First-principles data

Crystal, System, Theory, Remark, Result
uncovered (111) face of palladium, "surface Pd atom (bonded to 9 Pd, and to Mo of the adsorbate; level with the adsorbate-free surface's top heavy atom; one of 2 alike) beside the adsorbed product of the step MoCl5 → MoCl4* + Cl*, surface coverage 0.95 nm⁻²", r²SCAN on r²SCAN+rVV10 geometries, may be in another magnetic state; the product may have lower forms, ground-state partial charge on Pd from Bader analysis 0.05 e; atoms-in-molecules (AIM) charge on Pd with the core vacancy present and its charge counted 0.24 e; initial-state Pd 3d5/2 CLS range over like atoms (max − min) 0.20 eV
α-Al₂O₃, "H-Y pair (Hᵢ–Y_{Al}), charge 0, spin 1/2, about C1 symmetry, nucleus: O with 4 Al at 1.87 to 2.01 Å and 1 H at 2.01 Å, 2.01 Å from the atom with the most spin", DFT-HSE06, this charge is never the stable one, a_iso(¹⁷O) -43.2 MHz; electron–nuclear dipolar coupling constant T for ¹⁷O (A∥ = A_iso + 2T) -10.0 MHz; ¹⁷O quadrupole coupling constant 2.13 MHz; η_Q 0.45; net unpaired spin inside the atomic Voronoi polyhedron 0.055 electrons; s contribution to the site's PAW-sphere spin magnetisation 0.005 electrons
reaction SiH₃CH₃* → SiH₂CH₃* + H* on Si-terminated NiSi₂(111) precovered with 5.2 CH₂CHCH₂ per nm², A = 1.15 nm², rev-vdW-DF2, not checked against measurements; the surface itself rearranges; the layer has a lower arrangement that the search missed; the search may have missed a lower arrangement of the layer, "surface reaction energy ΔE, each adsorbate in its own cell -0.37 eV"
the reaction 2 Co(acac)2(g) + 7 Si2Cl6(g) → Co2Si(s) + 13 SiCl2(g) + 6 C2H2(g) + 8 CO(g) + 16 HCl(g), acac: acetylacetonate, ωB97M-V with measured sublimation enthalpies and rev-vdW-DF2's formation energy of the solid, this method missed its lab check, enthalpy change of the reaction at 298 K 51.08 eV